HfSSe [#156] (-1.5% axial strain in the [1-100] direction) was studied in HSE06@PBE, where its calculated band gap Eg equals 1.2 eV.

Ir2NiCu3 [#164] was studied in revTPSS, where its calculated band gap Eg equals 0.0 eV.

Within DFT-PBEsol, La2YScO6 [Amm2] (at 5 GPa) is found to have a calculated band gap Eg of 3.3 eV.

Sb3InO4Se2 [Amm2] (at 8 GPa) was studied in DFT-PBEsol, where its calculated band gap Eg equals 0.0 eV.

2H-aluminum nitride was studied in DFT-PBE, where its calculated band gap Eg equals 4.2 eV. Experimentally, it has a band gap of 6.2 eV (2H, direct).

Within DFT-HSE06, Ga2AlBAs4 [#156] is found to have a calculated band gap Eg of 0.6 eV.

Within DFT-r2SCAN, La2AgZnSb4 [#115] (-3% isotropic strain within the (001) plane) is found to have a calculated band gap Eg of 0.0 eV.

akimotoite (magnesium metasilicate) (pressure: 2.5 GPa) was studied in DFT-PBEsol, where its calculated band gap Eg equals 6.2 eV. Experiment gives MgSiO3 (enstatite, Pbca) at ambient pressure a band gap of 8.8 eV (300 K, normal-incidence specular reflectance).

Within GW (G0W0 from PBE), Mg2ZnO3 [#164] (-0.8% axial strain in the [0001] direction) is found to have a calculated band gap Eg of 5.3 eV.

TaGeSi [#26] (at the lattice parameters of MoGeSi) was studied in DFT-PBE, where its calculated band gap Eg equals 0.0 eV. When unstrained TaGeSi (phase not stated) is measured, the band gap is 0 eV (metallic, no gap).

O [P3221] was studied in rev-vdW-DF2, where its calculated band gap Eg equals 3.5 eV.

Within PBE0@PBE, MgO (magnesium oxide) [#136] (-2% axial strain in the [001] direction) is found to have a calculated band gap Eg of 5.9 eV. In the lab, unstrained MgO (Fm-3m) shows a band gap of 7.7 eV (direct, optical).